Computed values

We ran r2SCAN+rVV10 on LaEuAsSe (space group No. 123) (remark: the magnetic order is undecided) and found that its largest atom-resolved magnetic moment is 6.77 μ_B, its μ_0M_s is 0.71 T, its spin polarization ratio at the Fermi energy (absolute value) is 80 % and its E(lowest non-FM order) − E(FM) is 2 meV per magnetic atom.